With r²SCAN+rVV10, we obtain for FeAl2S4 (space group P-3m1) (remark: without scattering by spins) a lattice thermal conductivity along a at 300 K by the Boltzmann equation in r2SCAN of 11.05 W/(m K), a lattice thermal conductivity along b at 300 K by the Boltzmann equation in r2SCAN of 11.05 W/(m K), a lattice thermal conductivity along c at 300 K by the Boltzmann equation in r2SCAN of 2.09 W/(m K), a mean lattice thermal conductivity with one isotope of each element at 300 K by the Boltzmann equation in r2SCAN of 8.10 W/(m K) and a lattice thermal conductivity in r2SCAN with dispersion forces at 300 K in the best direction of 11.0 W/(m K). Calculations on CuCoMn4S8 (space group F-43m, cubic) with DFT-r2SCAN (remark: without scattering by electrons or spins; metallic, and in good metals electrons carry most of the heat; the lattice part leaves out scattering by electrons, so may be too high) yield a lattice thermal conductivity along a at 300 K by the Boltzmann equation in r2SCAN of 9.13 W/(m K), a lattice thermal conductivity along b at 300 K by the Boltzmann equation in r2SCAN of 9.13 W/(m K), a lattice thermal conductivity along c at 300 K by the Boltzmann equation in r2SCAN of 9.13 W/(m K), a mean lattice thermal conductivity with one isotope of each element at 300 K by the Boltzmann equation in r2SCAN of 9.15 W/(m K) and a lattice thermal conductivity in its best direction at 300 K by the Boltzmann equation in r2SCAN of 9.13 W/(m K). Calculations on Be2Ge2AsP3 (space group C2, monoclinic) with DFT-r2SCAN yield a lattice thermal conductivity along a at 300 K by the Boltzmann equation in r2SCAN of 53.90 W/(m K), a lattice thermal conductivity along b at 300 K by the Boltzmann equation in r2SCAN of 49.62 W/(m K), a lattice thermal conductivity along c at 300 K by the Boltzmann equation in r2SCAN of 50.86 W/(m K), a free path beyond which half of the heat is carried at 300 K by the Boltzmann equation in r2SCAN of 473.2 nm, a mean lattice thermal conductivity with one isotope of each element at 300 K by the Boltzmann equation in r2SCAN of 57.71 W/(m K) and a share of the heat-carrying phonons' scattering that is by four-phonon collisions at 300 K by the Boltzmann equation in r2SCAN of 5.2 %. Calculations on TlLaS2 (space group R-3m, rhombohedral) with r²SCAN+rVV10 yield a lattice thermal conductivity along a at 300 K by the Boltzmann equation in r2SCAN of 2.05 W/(m K), a lattice thermal conductivity along b at 300 K by the Boltzmann equation in r2SCAN of 2.05 W/(m K), a lattice thermal conductivity along c at 300 K by the Boltzmann equation in r2SCAN of 1.16 W/(m K), a free path beyond which half of the heat is carried at 300 K by the Boltzmann equation in r2SCAN of 8.5 nm, a mean lattice thermal conductivity with one isotope of each element at 300 K by the Boltzmann equation in r2SCAN of 1.76 W/(m K) and a share of the heat-carrying phonons' scattering that is by four-phonon collisions at 300 K by the Boltzmann equation in r2SCAN of 19.9 %.